Calculated properties

Compound	Space group	Theory	Result
Pb2PaMoO6	C2/m, no. 12	r2SCAN+U	nearest-neighbour bond length d(Pa–O) 2.11 Å; nearest-neighbour bond length d(Mo–O) 2.13 Å; nearest-neighbour bond length d(Pb–O) 2.53 Å
Rb3PbCl5	Pnma, no. 62	r2SCAN+rVV10	E_hull 0.0 meV per atom; cohesion energy 3.38 eV per atom; theoretical density 3.84 g/cm³; formation energy per atom including spin-orbit coupling -1.998 eV per atom
ZnCoTeO6	P-31c, no. 163	hybrid DFT (HSE06)	calculated E_gap 2.6 eV
Pt8Zn2Sb	C2/m, no. 12	DFT (r2SCAN)	(ρλ)_max (worst transport axis) 17.3 ×10⁻¹⁶ Ω m²